aqueous-phase rupture of the Si–O linkage by H$_{3}$PO$_{4}$ in tin silicate modeled as the cluster Si(OH)$_{3}$-OSn(OH)$_{3}$, associative attack at 1 molar etchant, with 3 more water molecules included explicitly / ωB97M-V/SMD//B3LYP-D4 (remark: this method missed its lab check; the change with temperature is unreliable; the metal has fewer neighbors than in many solids, so may react far more easily than its film; the metal may hold too few waters; forms with a further bridge, which can be much lower, were left out) / free energy of activation ΔG$_{act}$ (80 °C, max. rise from reactants or any prior minimum) 52.9 kJ/mol / log10 of the Eyring rate constant per bond (s⁻¹) at 80 °C and 1 M etchant 5.0 / free energy of activation ΔG$_{act}$ (160 °C, max. rise from reactants or any prior minimum) 54.6 kJ/mol / log10 of the Eyring rate constant per bond (s⁻¹) at 160 °C and 1 M etchant 6.4
acid hydrolysis of the Ti–O bond in the TiO$_{2}$ cluster model Ti(OH)$_{3}$-OTi(OH)$_{3}$ by aqueous H$_{3}$O⁺, explicit solvation by 3 extra waters, 1 molar etchant, hydrolytic mechanism / ωB97M-V/SMD//B3LYP-D4 (remark: this method missed its lab check; the change with temperature is unreliable; the metal has fewer neighbors than in many solids, so may react far more easily than its film; the metal may hold too few waters; ωB97M-V's barriers on metals are below measured ones; forms with a further bridge, which can be much lower, were left out) / free energy of activation ΔG$_{act}$ (80 °C, max. rise from reactants or any prior minimum) 53.3 kJ/mol / log10 of the Eyring rate constant per bond (s⁻¹) at 80 °C and 1 M etchant 5.0 / free energy of activation ΔG$_{act}$ (160 °C, max. rise from reactants or any prior minimum) 72.4 kJ/mol / log10 of the Eyring rate constant per bond (s⁻¹) at 160 °C and 1 M etchant 4.2
Si–Si scission by HF$_{2}$⁻(aq) at SiF$_{2}$-Si in a Si(100) cluster model (edge site, H-terminated Si10 cage), associative attack at 1 molar etchant, with 3 more water molecules included explicitly / ωB97M-V/SMD//B3LYP-D4 (remark: this method missed its lab check; the change with temperature is unreliable; rough, as its top isn't a saddle) / free energy of activation ΔG$_{act}$ (80 °C, max. rise from reactants or any prior minimum) 45.9 kJ/mol / log10 of the Eyring rate constant per bond (s⁻¹) at 80 °C and 1 M etchant 6.1
the aqueous cleavage of the Si-Si bond of SiF3-SiH3 (a cluster model of silicon) by water, 3 further explicit waters, in pure water, associative path / ωB97M-V/SMD//B3LYP-D4 (remark: this method missed its lab check; the change with temperature is unreliable) / free energy of activation ΔG$_{act}$ (80 °C, max. rise from reactants or any prior minimum) 108.2 kJ/mol / common logarithm of the transition-state theory (TST) rate per bond per second in pure water at 80 °C -3.1 / free energy of activation ΔG$_{act}$ (160 °C, max. rise from reactants or any prior minimum) 121.4 kJ/mol / common logarithm of the transition-state theory (TST) rate per bond per second in pure water at 160 °C -1.7